DFT results

Crystal	Symmetry	System	Method	Proportion of the vibrational mode's kinetic energy carried by the other atom of the defect's Si pair	Kinetic energy distribution (KED) fraction for one of the two Si atoms in the defect	Proportion of the vibrational mode's kinetic energy carried by an O neighbour 1.66 Å away from the Si of the defect (greatest share of 6 such neighbours)	Fraction of the mode's kinetic energy on an O atom 1.66 Å from the defect's Si (2nd largest fraction among 6 such atoms)	Mode kinetic energy fraction on O at 1.66 Å from the defect Si atom (3rd highest value among 6 such neighbors)	E_kin(atom)/E_kin(mode) for O at 1.66 Å from the defect Si (rank 4 of 6 such atoms, largest share first)
GaInO4Zn	P2/m, monoclinic	Si–Si defect pair (Si(Ga)–Si(Ga)), Ga and Zn ordered in rows, charge +2, Ci but nearly C2h symmetry, local vibrational mode: the 4th highest of 8	DFT-r2SCAN	0.20	0.19	0.10	0.10	0.09	0.09